Simulation summary

Within PET-OMat-S (machine-learned potential), GdIr2Ga2 (space group I4/mmm, no. 139) (under uniaxial strain of -2% in the [001] direction) (remark: without LO-TO splitting) is found to have a highest-frequency Γ mode without LO–TO splitting of 273 1/cm.

TaNb2Mo5 (space group I4/mmm) (-0.5% biaxial strain in the (001) plane) was studied in r²SCAN (remark: without LO-TO splitting), where its highest-frequency Γ mode without LO–TO splitting equals 262 1/cm.

Within PET-OMat-S (machine-learned potential), CsCl-type RhIn (-1.6% (110) biaxial strain) (remark: without LO-TO splitting) is found to have a highest-frequency Γ mode without LO–TO splitting of 188 1/cm.

V2NbSb (space group Ama2, no. 40) was studied in PBEsol (remark: without LO-TO splitting), where its highest-frequency Γ mode without LO–TO splitting equals 276 1/cm.

Within PBEsol, Be2SnGeBi2As2 (space group C2, no. 5) (remark: without LO-TO splitting) is found to have a highest-frequency Γ mode without LO–TO splitting of 492 1/cm.

Within r²SCAN+D3(BJ), InGeS3 (space group C2/m, no. 12) (remark: without LO-TO splitting) is found to have a highest-frequency Γ mode without LO–TO splitting of 426 1/cm.

Within MACE-MPA-0 (machine-learned potential), Rb2CaCd2Te4 (space group C2/m, no. 12) (remark: without LO-TO splitting) is found to have a highest-frequency Γ mode without LO–TO splitting of 164 1/cm.

In3GaSe3S (space group R3m, no. 160) (under 2 GPa pressure) was studied in rVV10 (remark: without LO-TO splitting), where its highest-frequency Γ mode without LO–TO splitting equals 267 1/cm.